## TlLuSSe (P6̄m2, hexagonal)
HSE06+BSE results
n(589 nm) with excitonic effects: 3.196

## GaInLa₂O₆ (R3̄, rhombohedral)
HSE06+BSE results
n(589 nm) with excitonic effects: 2.125

## BeC₂ (P4₂/mnm, tetragonal)
evGW+BSE results
n(589 nm) with excitonic effects: 2.470

## monoclinic HfO₂
HSE06+BSE results
n(589 nm) with excitonic effects: 2.212
measured: HfO2 (monoclinic, P21/c): refractive index = 1.88 (film, at 630 nm, sputtered 120 min, 410 nm thick, spectrophotometry)

## Zn2Al3GaO8 (R-3m)
HSE06+BSE results
n(589 nm) with excitonic effects: 1.882

## pyrite-type SiN₂, +1.2% equibiaxial strain in (001)
HSE06+BSE results
n(589 nm) with excitonic effects: 2.361

## B1 SrO
HSE06+BSE results
n(589 nm) with excitonic effects: 2.077
measured: refractive index = 1.87 (at 589.3 nm, 293 K)

## ScSr₂O₃Cl (P4/nmm, tetragonal)
HSE06+BSE results
n(589 nm) with excitonic effects: 2.022

## MgInBr2Cl (P4/mmm), +3% uniaxial strain along [110]
HSE06+BSE results
n(589 nm) with excitonic effects: 2.422

## GeSiO₄ (Cmmm, orthorhombic), +1.6% biaxial (010) strain at constant perpendicular cell length
HSE06+BSE results
n(589 nm) with excitonic effects: 1.962

## SnSiO₄ (Cmmm, orthorhombic), under an applied pressure of 15 GPa
G0W0+BSE results
n(589 nm) with excitonic effects: 1.837

## BiYO₂S (P3m1, trigonal)
HSE06+BSE results
n(589 nm) with excitonic effects: 2.808

## Ag2AlGaO4 (P-6m2), 2 + 2 superlattice
HSE06+BSE results
n(589 nm) with excitonic effects: 2.489

## LaRa₂SbO₆ (R3̄, rhombohedral), +0.75% [112̄0] uniaxial strain
HSE06+BSE results
n(589 nm) with excitonic effects: 2.128

## ZnBeSe₂ (P3m1, trigonal), -1.5% [0001] uniaxial strain
HSE06+BSE results
n(589 nm) with excitonic effects: 2.702

## Al₆GaBN₈ (F4̄3m, cubic), under an applied pressure of 1.5 GPa
HSE06+BSE results
n(589 nm) with excitonic effects: 2.228